diffusion of the Al vacancy along the coincidence interface of RuAl(110) with Ti-terminated TiN(111), commensurate 13:21 interface supercell, rotated 11.3°, TiN strained 1.7%/-1.2% by PBEsol (remark: the same calculation in r2SCAN missed its lab check; an idealized interface; not relaxed in its magnetic state) => lowest-direction migration energy relative to bulk -0.07 eV, migration barrier in the easiest direction minus the bulk's, plus the segregation energy -1.07 eV
monoclinic HfO<sub>2</sub> in P2<sub>1</sub>/c, F<sub>O</sub>–V<sub>O</sub> complex, at O sites with 4 Hf neighbors (average 2.20 Å) and 3 Hf neighbors (average 2.08 Å), spin moment 1 μB in the 0 charge state and 0 μB in the -1 charge state by HISS (remark: such values missed their lab check) => vertical electron photoionization energy of the defect in charge state -1 1.23 eV
breaking of the Ge-H bond by aqueous OH⁻ in germanium modeled as the cluster Ge(GeH<sub>3</sub>)<sub>3</sub>-H, microsolvated by 3 additional H2O, c(etchant) = 1 mol/L, direct path without an adduct by ωB97M-V/SMD//B3LYP-D4 (remark: this method missed its lab check; no saddle was found, so a constrained structure stands in for it) => ΔG(TS1) vs. separated reactants (Ge-O forms, Ge-H breaks, 25 °C) 128.1 kJ mol⁻¹
the reaction Ru(tmm)(CO)3* → Ru(CO)3* + tmm* on Ru(0001) precovered with 3.8 NH per nm², 1.59 nm² cell, tmm: trimethylenemethane by optB88-vdW//rev-vdW-DF2 (remark: the same calculation in rev-vdW-DF2 missed its lab check on clean surfaces' barriers; an adsorbed state may be short-lived; the barrier may be too high, as the path starts above the reactants' lowest state; DFT didn't follow the whole path) => reaction barrier measured from the adsorbed reactant 0.84 eV
clean Cu(111), reaction [C4H9S]* + HfCl4 → Cl* + [C4H9S]HfCl3 at a full inhibitor layer of butanethiol (bound by BuSH → C4H9S* + ½ H2; 6.1 per nm²), cell footprint 1.48 nm² by optB88-vdW//r²SCAN+rVV10 (remark: not checked against measurements; from a constrained structure, not a true saddle) => TS energy relative to separated reactants 3.47 eV, E<sub>a</sub> from the adsorbed state 3.91 eV
beta-Si<sub>3</sub>N<sub>4</sub>, C<sub>Si</sub>, charge 0, atom: N with 1 C at 1.52 Å and 2 Si at 1.76 to 1.77 Å, 1.5 Å from the defect by r²SCAN ΔSCF (remark: such values missed their lab check) => N 1s binding energy shift with respect to the corresponding site in the pristine bulk 0.54 eV, N 1s core-level binding energy shift relative to the average over N sites in the perfect crystal 0.24 eV, initial-state N 1s binding-energy shift with respect to the corresponding site in the pristine crystal 0.73 eV, final-state contribution to the N 1s core-level shift relative to the same site in the perfect crystal -0.19 eV
Cl on O's site in amorphous In-Ga-Zn oxide (In:Ga:Zn = 1:3:2), at an O site originally bonded to Ga at 1.84 Å, Zn at 1.98 Å, Ga at 2.01 Å, Zn at 2.16 Å, Fermi level at the conduction band minimum, against ½Cl2 and ½O2 by HISS (remark: a learned potential made the glass; not checked against measurements; one site in one model; a lower form of another sort isn't counted) => formation energy at charge +1 3.65 eV
OH-covered amorphous InGaZnO<sub>4</sub> (6.9 nm⁻²), etch step *Ga + *OH + HI(g) → *Ga-I + H2O(g) (HI turning OH into H2O, with its I going to Ga), simulation cell with a 1.16 nm² cross-section parallel to the surface by r²SCAN+rVV10 (remark: not checked against measurements; one patch of a glass that a learned potential made; the surface is metastable, as it has a lower form) => adsorption energy before reaction (negative if bound) -0.48 eV, net reaction energy including product desorption, relative to the separated reactants -0.99 eV, reaction energy before product desorption, relative to the separated reactants -1.70 eV, desorption energy of the gaseous reaction product 0.71 eV
clean W(110), Mo(CO)6 adsorbed on a full inhibitor layer of aniline (bound by aniline → C6H6N* + ½ H2; 2.0 per nm²), cell footprint 1.48 nm² by rev-vdW-DF2//r²SCAN+rVV10 (remark: not checked against measurements) => ΔE<sub>ads</sub> for the molecularly adsorbed state (negative = stable) -0.47 eV
adsorbed C<sub>6</sub>H<sub>6</sub> on Al-terminated Al<sub>3</sub>Ti(110) by detailed balance with unit sticking on rev-vdW-DF2 (remark: this method missed its lab check on binding energies) => common logarithm of the desorption rate coefficient k<sub>des</sub> in s⁻¹ at 200 °C 10.3, common logarithm of the desorption rate coefficient k<sub>des</sub> in s⁻¹ at 300 °C 11.0, common logarithm of the desorption rate coefficient k<sub>des</sub> in s⁻¹ at 400 °C 11.5
amorphous indium zinc oxide with an atomic In:Zn ratio of 1:3, Zn atom (bonded to 5 O; to 4 O without the defect; 3.52 Å from the defect) at an O vacancy (charge 0; the missing O was bonded to 1 In and 3 Zn; nearest metals Zn at 1.7 Å, In at 1.9 Å, Zn at 2.1 Å, Zn at 2.4 Å and Zn at 3.2 Å) by r2SCAN (remark: such values missed their lab check; a learned potential made the glass; it may ionize in a larger cell) => C_Q (e²qQ/h) of ⁶⁷Zn 22.1 MHz, quadrupole asymmetry parameter η 0.32
TiSi<sub>2</sub> in Fddd, isolated [100] wire in vacuum, 0.58 nm in diameter,, crystal axes a, b, c in increasing length, each repeating unit containing 9 atoms as Ti<sub>3</sub>Si<sub>6</sub> by PBEsol on rescaled r²SCAN geometries (remark: partly reconstructed from the ideal cut) => smearing-broadened DOS(E<sub>F</sub>) for an in-gap Fermi level 0.268 states/(eV atom)
gas-phase reaction HfCl4 + Si(OCH3)(OSiH3)3 → Hf(OSi(OSiH3)3)Cl3 + CH3Cl, second reactant: a molecular model of a methoxy group; surface modeled: silica by r²SCAN-D4//ωB97X-D3(BJ) (remark: not checked against measurements) => enthalpy change of the reaction at 298 K -31.7 kJ mol⁻¹
rearranged form of fluorinated wurtzite ZnO(10-10), with F, after replacing 0.7 O per nm² by 2 F each, removal of one surface atom as ZnF2(g), 1.34 nm² cell by r²SCAN+rVV10 (remark: not checked against measurements; a rebuilt layer, which a real surface needn't reach; an upper bound) => lowest removal energy found among the sites, with any ligands supplied by the surface 3.29 eV
wurtzite AlN with Be on 25% of the cation sites and Si on 25% of the cation sites, stress-free, one quasi-random Al24Be12Si12N48 cell by HSE06 (remark: this method missed its lab check) => calculated electronic band gap (counting any defect levels) 5.15 eV
SiO<sub>2</sub>/4H-SiC stack with (0001) and (000-1) interfaces (model 4), C atom (bonded to 1 C at 1.65 Å and 3 Si at 1.89 to 1.94 Å; 1.1 Å from the defect's centre; 1.3 Å into the 4H-SiC from the interface at the Si face (0001) of 4H-SiC) at a regular C-C bond with added H (charge +1; 0.2 Å into the 4H-SiC from the interface at the Si face (0001) of 4H-SiC) in a stack by PBEsol ΔSCF on HSE06 geometries (remark: atoms' shifts narrowly missed their lab check; one small model of the interface; the passivant doesn't stay bonded at the defect) => C 1s binding energy shift with respect to the average in the interior of defect-free 4H-SiC 1.30 eV, initial-state C 1s CLS vs. the mean line of the defect-free 4H-SiC interior 1.23 eV, core-hole screening component of the carbon 1s XPS shift from the mean peak position inside the 4H-SiC without the defect 0.07 eV